Calculated properties

1. 4H-carborundum in P63mc, point defect Ag(C), Wyckoff 2b site, 4-fold coordinated by Si, mean neighbour distance 1.88 Å: r²SCAN with HSE06 band edges (remark: a lower state may be missing) zero phonon line (hole capture at charge +1) 1.76 eV, relaxation energy (hole capture at charge +1) 0.25 eV, mean phonon energy (hole capture at charge +1) 74 meV, classical barrier to nonradiative capture (hole capture at charge +1) 2.28 eV, emission width at 300 K (hole capture at charge +1) 0.34 eV